BMe3 adsorbed on Ir(111), with a quarter layer of O in fcc hollows (2×2), coverage 0.98 per nm², intact by r²SCAN+rVV10 => distortion energy of the surface on adsorption 0.04 eV, adsorbate deformation energy 0.52 eV, interaction energy between the deformed adsorbate and the deformed surface -1.24 eV, adsorption energy contribution from nonlocal vdW correlation -0.49 eV
Si(nPr)Cl3 adsorbed on hydroxylated monoclinic HfO2(-111), with 2.3 terminal OH and 2.3 bridging OH per nm², non-dissociative adsorption, θ = 0.76 nm⁻² by HSE06-D3//r²SCAN+rVV10 (remark: not checked against measurements; at best metastable, as a reacted form is lower in r2SCAN+rVV10) => electronic adsorption energy ΔE_ads, exothermic negative -1.59 eV
H-terminated Si(100)-(2×1) (one H per dimer atom), band of the bend of CH bonded to two C and Ru (mixed with the C-C stretch of CH bonded to two C and Ru; skeletal bend at CH bonded to two C and Ru; the highest in wavenumber of 6 such; 2 modes per cell) at the reacting site after the step Si-H* + RuCp2 → Si-Ru(C5H5)* + CpH, simulation cell of 1.2 nm² by r²SCAN+rVV10 (remark: the product may have lower forms) => harmonic vibrational frequency of the band's lowest mode 1429 cm⁻¹, highest harmonic frequency in the band 1436 cm⁻¹
amorphous InGaZnO4 (cooled at 3 K/ps), In atom (bonded to 5 O at 2.04 to 2.28 Å), defect-free, quenched sample 5 by r²SCAN (remark: such values missed their lab check, which had only other elements; a learned potential made the glass) => ¹¹⁵In nuclear quadrupole coupling constant (C_Q) -224 MHz, electric field gradient asymmetry parameter 0.77
ruthenium (Ru), substitutional Ir impurity by r²SCAN (remark: the same calculation in PBEsol missed its lab check) => relaxation volume 0.7 Å^3, biaxial strain coefficient of the formation energy, (001) plane, tensile strain positive -16 meV/%, strain coefficient of the formation energy for uniaxial stress along [100], tension positive -6 meV/%
the gas-phase reaction SnMe(NH2)3 → SnMe(NH2)2 + NH2 by CCSD(T)//PBE0-D3(BJ) (remark: not checked against measurements) => bond dissociation enthalpy at 298 K 314.5 kJ mol⁻¹
β-Si3N4 [P63/m], Tc on Si's site, in its lowest form at each charge by r²SCAN (remark: not checked against measurements) => relaxation volume (charge state +1, electron reservoir at the VBM) 7.0 Å^3, Ω_rel for q = +1 with E_F at the conduction-band minimum 9.3 Å^3
oxygen vacancy near the a-Al2O3/a-InGaZnO4 interface, at a depth of 2.0 Å in amorphous Al2O3 from interface 2 by HISS (remark: one site in one model; shallow levels aren't counted; a lower structure may be missing) => lowest-formation-energy charge state across the whole amorphous InGaZnO4 band gap 2 e
the reaction SiClOC(CH3)(CHC(CH3)(O))* → acac* + SiCl* on Co/Si-terminated CoSi2(110), acac: acetylacetonate by RPBE//rev-vdW-DF2 (remark: not checked against measurements) => surface reaction energy ΔE, each adsorbate in its own cell -0.36 eV
a-SiO2 (4.1 Si-CH3/nm²), surface Si atom (bonded to 3 O, and to F of the adsorbate; 1.2 Å below the adsorbate-free surface's top heavy atom) beside reacted hexafluorobutadiene (split into C5H3F5 (with CH3 from the slab, with no bond to the surface) and F (on Si)), surface concentration Γ = 0.69 nm⁻² by r²SCAN+rVV10 (remark: one small patch, and a learned potential made the glass; other products may be lower) => shortest Si–O bond 1.61 Å, distance from Si to its farthest bonded O neighbor 1.63 Å, surface–adsorbate Si–F bond length 1.57 Å
amorphous oxide with a metal composition of In:Ga:Zn = 2:2:1, O atom (of those within 4 Å) whose 1s level changes most at interstitial H (charge -1) by HSE06 on r²SCAN geometries (remark: such values missed their lab check; a learned potential made the glass; some sites aren't minima in HSE06; some sites include a lasting rearrangement of the glass; most sites probably have a lower form) => absolute value of C_Q(¹⁷O), averaged over the 3 sites with 3 In + 1 Ga coordination 2.08 MHz, size of the quadrupole coupling C_Q of ¹⁷O (mean over the 3 sites where it's bonded to 4 In) 2.77 MHz, absolute value of C_Q(¹⁷O), averaged over the 3 sites with 1 In + 2 Ga coordination 5.15 MHz, size of the quadrupole coupling C_Q of ¹⁷O (mean over the 4 sites where it's bonded to 1 In, 1 Ga and 1 Zn) 4.68 MHz
N on O's site in amorphous Ga-Zn oxide (Ga:Zn = 5:1), at an O site originally bonded to Ga at 1.79 Å, Ga at 1.88 Å, Ga at 1.91 Å by r²SCAN (remark: a learned potential made the glass; not checked against measurements, and a related check on crystals missed; a single hole may be bound too weakly; one site in one model) => (1+/0) donor level below the conduction band 1.74 eV, (0/1-) acceptor level below the conduction band 1.41 eV, (1+/0) donor level above the valence band 0.39 eV, (0/1-) acceptor level above the valence band 0.73 eV